DFT results

MoAs in P63/mmc by DFT (r2SCAN) -> lowest ω_opt(Γ) (< 0 if imaginary) 101.0 cm-1
ordered MoS₀.₂₅Te₁.₇₅ in P3m1, trigonal, -1% strain applied along the [0001] axis by DFT (r2SCAN) -> calculated band gap 0.00 eV